First-principles data

Within r2SCAN meta-GGA, an In atom (bonded to 5 O; 3.93 Å from the defect) at an O vacancy (charge +2; the missing O was bonded to 2 In and 2 Zn; nearest metals Zn at 2.0 Å, In at 2.2 Å, Zn at 2.3 Å, In at 2.4 Å and In at 3.6 Å) in In-Zn-O in the amorphous phase (In:Zn at. ratio 2:1) (remark: not checked against measurements; a learned potential made the glass; includes a lasting rearrangement of the glass; without the cell's charged background, about 0.2 eV higher per unit of positive charge; with the core hole its sign may differ) is found to have an initial-state contribution to the In 1s binding energy shift from the average over In atoms in the defect-free film of 0.47 eV and an initial-state In 1s core-level binding energy shift relative to the same atom in the defect-free structure of 0.37 eV.